| Formula | Space group | Theory | Remark | Alloy formation energy referenced to the R-3m phases of antimony and germanium [meV/atom] |
|---|---|---|---|---|
| rhombohedral Ge1 Sb3 | R-3m | DFT (PBEsol) | doubtful | 25.30 |